Calculated properties

According to r2SCAN+rVV10, triclinic Cs2GeO2Se (P-1) has a r2SCAN+rVV10 work of adhesion W_ad with Ag(111) of 0.42 J/m^2, an excess energy per unit area of the interface with silver (111) at the r²SCAN+rVV10 level of 1.00 J/m^2 and a ratio of work of adhesion to work of cohesion for the interface with Ag(111) (DFT, r2SCAN+rVV10) of 0.18.
According to r2SCAN+rVV10, orthorhombic BaTiOF4 (Pbcm) has a r2SCAN+rVV10 work of adhesion W_ad with Ag(111) of 0.46 J/m^2, an excess energy per unit area of the interface with silver (111) at the r²SCAN+rVV10 level of 1.22 J/m^2 and a ratio of work of adhesion to work of cohesion for the interface with Ag(111) (DFT, r2SCAN+rVV10) of 0.20.
According to r2SCAN+rVV10, wurtzite-stannite copper cadmium germanium sulfide (Pmn2_1) (partner: Ag(111), face: (2 1 0)) has a r2SCAN+rVV10 work of adhesion W_ad with Ag(111) of 1.14 J/m^2.
According to r2SCAN+rVV10, Ba2HfTiO6 (P4mm) (partner: Ag(111), face: (1 1 0)) has a r2SCAN+rVV10 work of adhesion W_ad with Ag(111) of 0.87 J/m^2 and a ratio of work of adhesion to work of cohesion for the interface with Ag(111) (DFT, r2SCAN+rVV10) of 0.37.
According to r2SCAN+rVV10, monoclinic lanthanum metaborate (P2_1/c) has a r2SCAN+rVV10 work of adhesion W_ad with Ag(111) of 0.64 J/m^2, an excess energy per unit area of the interface with silver (111) at the r²SCAN+rVV10 level of 1.61 J/m^2 and a ratio of work of adhesion to work of cohesion for the interface with Ag(111) (DFT, r2SCAN+rVV10) of 0.27.